First-principles data

Ni3ZnAs2 [P6/mmm] by r2SCAN => computed band gap 0.00 eV
Mn2Fe5GaN8 [I4/mmm] by r2SCAN => bulk elastic modulus 225 GPa
RhSbS3 [R-3] by HSE06 => computed band gap 0.76 eV
NbMn2 Laves phase(21-30) surface by r2SCAN => work function φ 3.97 eV
SrBiCdFeO6 [P21], gap: HSE06, wavelength: 589, thickness: 500 by r²SCAN+U => computed Kane parameter Ep for the transition across the lowest direct bandgap 0.00 eV
Al4(P2S6)3 [C2] by HSE06 => computed band gap 3.21 eV
LaYSiS5 [C2/c] by r²SCAN+rVV10 => volume 24.1 A^3/atom
Co2Si3 [Pcca] by r2SCAN => ΔHf -0.19 eV per atom
ZnAlN [P3m1] by r2SCAN => calculated density 4.79 g cm⁻³, energy above the convex hull of competing phases 62 meV/atom, crystal binding energy relative to isolated atoms 4.31 eV per atom, electronic density of states at the Fermi level N(EF) 0.11 per eV per atom
SrVO3 [P63/mmc] by r2SCAN => magnetization M 0.20 μB/atom
CoIrZn2 [I4/mmm], double counting: fixed, bands: r2scan, kelvin: 600 by r²SCAN+DMFT at 600 K with a fixed double counting, paramagnetic => PM-state E_gap (DMFT) 0.0 eV, maximum single-axis long-lived local moment of the paramagnetic phase from DMFT 0.90 μB, largest unscreened (instantaneous) local moment along one axis within DMFT 1.52 μB
Ni3RuSb3 [P63/mmc] by r²SCAN+rVV10 => calculated density 9.01 g cm⁻³, energy above the convex hull of competing phases 288 meV/atom, crystal binding energy relative to isolated atoms 4.20 eV per atom, electronic density of states at the Fermi level N(EF) 0.45 per eV per atom